Simulation summary

## Na3POS3 (Cmc21, orthorhombic), point defect N_O, sublattice concentration 1/4
DFT (PBEsol) results
net spin moment of the cell: 1 μB
largest spin moment on one atom: 0.392 μB